Calculated properties

I5 Li3 Rb2 (C2/m, No. 12)
functional: r²SCAN+rVV10
effective mass of electrons: 0.32 m_0

As2 Pd3 Rh1 (Ibam, No. 72)
functional: r²SCAN
absorptive part of the interband relative permittivity at 3 eV: 14
absorptive part of the interband relative permittivity at 5 eV: 6.3